According to r²SCAN, defect complex of an oxygen vacancy and an added nitrogen atom near the a-HfO2/a-Al2O3 heterointerface (a-Al2O3 side of interface 1, d = 0.1 Å) (remark: one site in one model; a metastable level in HSE06; the glass itself may hold the carrier; includes a wider rearrangement of the stack; the same calculation in HSE06 missed its lab check) has a (+3/+2) charge transition level above the VBM of amorphous HfO2 of 0.57 eV.
According to r²SCAN, defect complex of an oxygen vacancy and an added hydrogen atom near the a-HfO2/a-SiO2 heterointerface (a-HfO2 side of interface 1, d = 2.0 Å) (remark: one site in one model; a metastable level in HSE06; the glass itself may hold the carrier; the same calculation in HSE06 missed its lab check) has a (+1/0) charge transition level above the VBM of amorphous HfO2 of 4.34 eV.